First-principles data

Within MACE-MPA-0+D3(BJ) (machine-learned potential), trigonal SnAl2CdO6 in #164 (-2% biaxial strain parallel to (0001)) is found to have a mean atomic volume of 11.6 Å³ per atom.